formula	system	theory	remark	result
gaseous TeF3⁺	singlet, cation of: tellurium trifluoride	ωB97X-D3(BJ)	-	E_ZPE 0.189 eV
gaseous WSCl⁺	triplet, cation of: chlorosulfidotungsten	ωB97X-D3(BJ)	-	E_ZPE 0.078 eV
gaseous LuO⁺	singlet, cation of: lutetium monoxide	ωB97X-D3(BJ)	-	E_ZPE 0.060 eV; harmonic vibrational frequency 962 cm⁻¹
gaseous Ta(NtBu)(OH)⁻	doublet, anion of: (tert-butylimido)(hydroxo)tantalum	ωB97X-D3(BJ)	-	E_ZPE 3.748 eV
gaseous HfCl3(NH3)	name: amminetrichlorohafnium	ωB97X-D3(BJ)	-	E_ZPE 1.146 eV; lowest harmonic frequency 61 cm⁻¹; maximum harmonic vibrational wavenumber 3614 cm⁻¹
gaseous Y(EtCp)3⁻	doublet, anion of: tris(ethylcyclopentadienyl)yttrium	ωB97X-D3(BJ)	more diffuse functions might bind the anion more	E_ZPE 11.452 eV
gaseous MoF3(NH2)	name: amidotrifluoromolybdenum	ωB97X-D3(BJ)	-	E_ZPE 0.853 eV; lowest harmonic frequency 33 cm⁻¹; maximum harmonic vibrational wavenumber 3669 cm⁻¹
gaseous WO2H⁺	singlet, cation of: hydridodioxotungsten	ωB97X-D3(BJ)	-	E_ZPE 0.381 eV
gaseous Ru(OAc)2⁻	doublet, anion of: bis(acetato)ruthenium	ωB97X-D3(BJ)	-	E_ZPE 2.791 eV
gaseous GaCl2(NEtMe)	name: dichloro(ethylmethylamido)gallium	ωB97X-D3(BJ)	-	E_ZPE 3.108 eV
gaseous Ta(OEt)2⁺	singlet, cation of: diethoxotantalum	ωB97X-D3(BJ)	a ground state's spin is unsure	E_ZPE 3.860 eV
gaseous InF3(SMe2)	name: (dimethyl sulfide)trifluoroindium	ωB97X-D3(BJ)	-	E_ZPE 2.279 eV
gaseous AlBr3(NHMe2)	name: tribromo(dimethylamine)aluminium	ωB97X-D3(BJ)	-	E_ZPE 2.745 eV
gaseous CdI⁻	singlet, anion of: cadmium monoiodide	ωB97X-D3(BJ)	-	E_ZPE 0.007 eV; harmonic vibrational frequency 105 cm⁻¹
gaseous Ru(allyl)I(CO)2⁻	doublet, anion of: (allyl)dicarbonyliodoruthenium	ωB97X-D3(BJ)	-	E_ZPE 2.399 eV
gaseous NBr3⁻	doublet, anion of: nitrogen tribromide	ωB97X-D3(BJ)	-	E_ZPE 0.107 eV